With DFT (r2SCAN), we obtain for an extra N atom in amorphous Ta4N5 (in one cell, at the most stable site, with nearby atoms Ta 1.98, Ta 1.99, Ta 2.05, Ta 2.07 Å away) (remark: a learned potential made the glass) an AIM charge of N of -1.60 e, an approximate partial molar volume of nitrogen (per atom) of 7.8 Å^3 and a largest displacement magnitude among host atoms (on N) of 0.22 Å. With LC-ωPBE-D3(BJ)/SMD//B3LYP-D4, we obtain for aqueous Si-N scission of Si(OH)3-N(SiH3)2 (SiN cluster model) by 2 HF (associative mechanism, 3 additional explicit waters, preformed etchant complex at 1 mol/L) (remark: this method missed its lab check) a Gibbs energy of the fourth transition state relative to the separated reactants (Si-N breaks and 2 H transfers, 25 °C) of 54.1 kJ/mol and a ΔG of the product complex vs. separated reactants (25 °C) of -11.4 kJ/mol. With rev-vdW-DF2 on r²SCAN+rVV10 geometries, we obtain for Al adatom on freestanding pristine 1H-MoS2 monolayer, biaxially stretched by 2% (remark: the same calculation in r2SCAN+rVV10 missed its lab check) a binding energy at the global-minimum site with respect to the free atom, positive if bound of 1.80 eV and a transition-state energy relative to the isolated atom, for passage through the sheet of 1.29 eV. Calculations on a freestanding (111) thin film (t = 0.46 nm) of Mo3Si [Pm-3n] (7 atomic layers thick, Si-terminated top and bottom, current in the [1-21] direction at 300 K) with PBEsol + non-self-consistent spin-orbit coupling on rescaled r²SCAN geometries (remark: not checked against measurements) yield a ballistic conductance per unit width at E − E_F = -0.2 eV of 1.25 G₀/nm, a ballistic conductance per unit width at E − E_F = -0.1 eV of 2.04 G₀/nm, a ballistic conductance per unit width at E − E_F = +0.1 eV of 2.57 G₀/nm and a ballistic conductance per unit width at E − E_F = +0.2 eV of 1.75 G₀/nm. Calculations on interstitial N in HfZrO4 [Pc] (polar orthorhombic phase, Hf and Zr in alternate (001) planes, charge +3) with DFT (r2SCAN) (remark: such values missed their lab check) yield an O 1s binding energy shift relative to defect-free bulk in the initial-state approximation (single atom 3.3 Å from the defect centre) of 0.41 eV, an initial-state O 1s ΔBE referenced to the defect-free host (1 atom, distance to defect center 3.4 Å, algebraic minimum over 2 nonequivalent sites at that distance) of 0.56 eV, an initial-state chemical shift of the oxygen 1s binding energy, referenced to the perfect lattice, for the atom with the higher value of 2 distinct kinds lying 3.4 Å from the centre of the defect of 0.75 eV, an O 1s binding energy shift relative to defect-free bulk in the initial-state approximation (single atom 3.7 Å from the defect centre) of 0.71 eV and an O 1s binding energy shift relative to defect-free bulk in the initial-state approximation (single atom 3.9 Å from the defect centre) of 0.78 eV. With PBEsol ΔSCF on r²SCAN+rVV10 geometries, we obtain for a C atom (bonded to H and 2 C; one of 5 alike) of intact adsorbed aniline on amorphous HfO2 with 6.7 F per nm² (coverage 0.84 per nm²) (remark: its lab check passed, but had no case like this; one small patch, and a learned potential made the glass; the surface is metastable, as it has a lower form) a C 1s BE (vs. E_vac of the adsorbate-free surface, one-point calibration to experiment) of 290.71 eV. With PBEsol ΔSCF on r²SCAN+rVV10 geometries, we obtain for an F atom (bonded to Ga; accepting an H bond from O; one of 3 alike) of intact adsorbed GaF3 on hydroxylated α-Al2O3(0001), with 15.3 bridging OH per nm² (coverage 0.73 per nm²) (remark: its lab check passed, but had no case like this) a F 1s BE (vs. E_vac of the adsorbate-free surface, one-point calibration to experiment) of 689.66 eV. Calculations on the first transition state in the aqueous cleavage of the Si-O bond of Si(OH)3-OSiH3 (a cluster model of SiO2) by OH⁻ (no further explicit waters, etchant at 1 mol/L, associative path; at this point: Si-O forms) with ωB97M-V/SMD//B3LYP-D4 yield a bond order (Wiberg) of the Si–O linkage to the departing fragment of 0.66, an IAO net charge q(Si) of the central atom of 1.90 e, an IAO-derived partial atomic charge on the O being displaced of -1.03 e and a WBI of the forming Si–O bond of 0.20. With ωB97X-D3(BJ), we obtain for gaseous SiF2 (name: silicon difluoride) a distance from central Si to ligand F of 1.606 Å and a F–Si–F valence angle of 101 deg. Calculations on the reaction WOCl4(OH2)(g) + e⁻ → WOCl4(g) + H2O⁺(g) + 2e⁻ with r²SCAN-D4//ωB97X-D3(BJ) (remark: not checked against measurements) yield a thermochemical threshold E_th(0 K) of 12.96 eV. Calculations on SiPh(OMe)3 adsorbed on amorphous SiO2 with 4.1 OH per nm² (coverage 0.69 per nm², intact) with r²SCAN+rVV10 (remark: one small patch, and a learned potential made the glass; the surface is metastable, as it has a lower form) yield a shortest hydrogen bond donated by surface O-H groups, H···O distance of 1.67 Å, a largest change in Si–O bond distance upon adsorption of 0.022 Å, a largest change in Si–C bond distance upon adsorption of -0.019 Å and a largest change in C–O bond distance upon adsorption of 0.019 Å. Calculations on a surface Ru atom (bonded to 9 Ru, and to Si of the adsorbate; 0.1 Å below the adsorbate-free surface's top heavy atom) beside reacted Si2Cl6 (split into ClSi (on Ru), 3 × Cl (on Ru) and Cl2Si (on Ru)) on bare Ru(0001) (coverage 0.99 per nm²) with r²SCAN+rVV10 (remark: other products may be lower) yield a d_min(Ru–Ru) of 2.54 Å, a maximum Ru–Ru bond length of 2.75 Å and a bond length between surface Ru and adsorbate Si of 2.25 Å. With LC-ωPBE-D3(BJ)/SMD//B3LYP-D4, we obtain for the wet-etch step in which aqueous HF and H3O⁺ together break the Ge-O bond of the SiGe oxide model GeF3-OSiH3 (3 extra explicit H2O, [preassociated etchant] = 1 M, associative alternative to the lowest-energy path found) (remark: this method missed its lab check; rough, as a constrained structure stands in for a saddle; the vibrations don't confirm a saddle) a maximum Gibbs energy rise from the reactants or any minimum to a later transition state at 25 °C of 43.6 kJ/mol. With r²SCAN+rVV10, we obtain for the band of the N-H stretch of hydrogen-bonded NH2 bonded to two Si (the higher in wavenumber of 2 such; one mode per cell) at the reacting site after the step N-H* + MoCl5 → N-MoCl4* + HCl on NH2/NH-terminated β-Si3N4(0001) (6.0 NH2 nm⁻², 6.0 NH nm⁻²) (1.5 nm² surface cell) (remark: the product may have lower forms) a mean bond length ⟨r⟩ of the stretching bonds of 1.033 Å, a longitudinal interatomic force constant (Cartesian IFC) of the bond of 32.9 eV/Å² and a hydrogen-bonded H···N separation of 1.91 Å. With DFT (r2SCAN), we obtain for the chlorine-tellurium pair (Cl_i–Te_Si) in diamond cubic Si [Fd-3m] (defect charge of +1) (remark: such values missed their lab check; one k-point can split like atoms by about 0.3 eV; the frozen core may make Si's shifts 10 to 20% too large) a Si 2p core-electron binding energy shift ΔCEBE referenced to defect-free bulk (initial-state model, mean of 2 atoms at a distance of 2.6 Å from the defect centre) of 0.70 eV, a Si 2p binding energy shift relative to defect-free bulk in the initial-state approximation (single atom 2.9 Å from the defect centre) of 0.72 eV, a Si 2p binding energy shift relative to defect-free bulk in the initial-state approximation (single atom 3.2 Å from the defect centre) of 0.68 eV, a Si 2p core-electron binding energy shift ΔCEBE referenced to defect-free bulk (initial-state model, mean of 2 atoms at a distance of 3.7 Å from the defect centre) of 0.41 eV, a Si 2p binding energy shift relative to defect-free bulk in the initial-state approximation (single atom 3.9 Å from the defect centre) of 0.29 eV and a Si 2p binding energy shift relative to defect-free bulk in the initial-state approximation (single atom 4.0 Å from the defect centre) of 0.30 eV. Calculations on F adatom on the Mo(110) surface with an initial O areal density of 10.7 nm⁻² (supercell area of 1.12 nm²) with r²SCAN+rVV10//rev-vdW-DF2 (remark: the same calculation in rev-vdW-DF2 missed its lab check on clean surfaces; the layer has a lower arrangement that the search missed) yield an adsorption energy, with more negative values meaning stronger binding of -5.02 eV and a weakening of adsorption relative to the clean surface (positive if weaker) of 0.12 eV.